With PBEsol, we obtain for the band of the Ge-Si stretch of SiH3 bonded to Ge (one mode per cell) at the reacting site after the step Si2H6(g) → SiH3* + SiH3* (at neighbouring atoms of two dimers in one row (bare Si and bare Ge)) on otherwise H-covered Si(001)-2×1 (2.4 nm² cell) (remark: the product may have lower forms) an average length of the stretching bonds of 2.375 Å.